When the (112) facet of TmAuGa₂ (Cmcm) is calculated with r2SCAN meta-GGA, the WF is 4.0 eV. We ran r2SCAN meta-GGA on the (201̄) facet of Zr₃Ga₃Al (C2/m) and found that its WF is 3.4 eV. We ran r2SCAN+rVV10 on the (010) facet of Ti₅Sb₃ (Pnma) and found that its WF is 4.4 eV. When the (011) surface of NiGeSb (Pbca) (no spin) is calculated with r2SCAN meta-GGA, the WF is 4.7 eV. We ran r2SCAN+rVV10 on the (130) facet of Hf₃Se (Cmcm) and found that its WF is 3.9 eV. We ran RPBE on the (31-3) surface of Er2Pd5Au5 (C2/m) and found that its WF is 4.2 eV. We ran r2SCAN meta-GGA on the (101) facet of RbAu₃Ga₂ (Pnma) and found that its WF is 2.9 eV. We ran r2SCAN meta-GGA on the (100) surface of Sc3Ag4Al4 (Immm) and found that its WF is 4.0 eV. We ran r2SCAN+rVV10 on the (112) facet of Zr₂Sn (I4/mcm) and found that its WF is 3.8 eV. When the (001) surface of ScTi4N5 (I4/m) is calculated with r2SCAN meta-GGA, the WF is 2.5 eV. When the (201) facet of Fe₂Co₅Al (Pbam) is calculated with r2SCAN meta-GGA, the WF is 4.7 eV. We ran r2SCAN meta-GGA on the (013) surface of CeRuRh (Imma) and found that its WF is 3.2 eV. When the (100) facet of CaPdBi (Pnma) is calculated with r2SCAN+rVV10, the WF is 2.7 eV. When the (103) surface of Y3PtAg2 (P4/mmm) is calculated with r2SCAN meta-GGA, the WF is 3.3 eV. When the (100) surface of Sc16InGe7Se32 (P-43m) is calculated with r2SCAN meta-GGA, the WF is 4.5 eV. When the (114) facet of Sc₅Pd₂Ga₅ (Immm) is calculated with r2SCAN meta-GGA, the WF is 4.0 eV.